Calculated properties

We ran DFT-r2SCAN on U2Pd2Sn [P4/mbm, #127] and found that its Drude plasma frequency is 1.43 eV, its √⟨v_F²⟩ is 1.28 ×10⁵ m/s, its ρλ is 35.8 ×10⁻¹⁶ Ω m², its ħω_p,min is 1.29 eV, its maximum Drude plasma frequency is 1.66 eV and its ρλ product along the best axis is 28.6 ×10⁻¹⁶ Ω m².
We ran DFT-r2SCAN on La5Cu [P4/mmm, #123] and found that its spectral reflectance R(λ) at 450 nm is 66 %, its spectral reflectance R(λ) at 550 nm is 63 %, its spectral reflectance R(λ) at 633 nm is 62 % and its spectral reflectance R(λ) at 650 nm is 63 %.